DFT results

r2SCAN+rVV10 gives orthorhombic BaB$_{2}$Se$_{4}$ in #66 a lowest directional κ$_{L}$ at 300 K (r2SCAN+vdW) of 1.84 W/m-K, an off-diagonal share of the lattice thermal conductivity at 300 K from r2SCAN Boltzmann transport of 4 %, a r2SCAN+vdW average phonon linewidth-to-frequency ratio at 300 K of 1.4 %, a κ$_{L}$,max/κ$_{L}$,min (r2SCAN+vdW, 300 K) of 4.1, a phonon mean free path at 50% cumulative lattice thermal conductivity at 300 K (BTE, r2SCAN) of 18.0 nm and a direction-averaged phonon thermal conductivity of the isotopically pure crystal at 300 K from the Boltzmann transport equation with r2SCAN of 4.11 W/m-K.